DFT results

Pd-Ni-In-Bi compound PdNiIn2Bi (P3m1), (11-20) facet, 6.7 Å thick film; DFT-PBEsol; surface energy γ 0.79 J m⁻²